DFT results

Within PBE, Al₂GaInSc₈N₁₂ in P1̄ (-4.5% biaxial strain in the (001) plane, other dimensions held) is found to have a mean nearest-neighbour distance of 2.121 angstrom, a shortest center-to-vertex distance in the Ga coordination polyhedron of 2.104 angstrom and a largest Ga–ligand distance in the first coordination shell of 2.134 angstrom.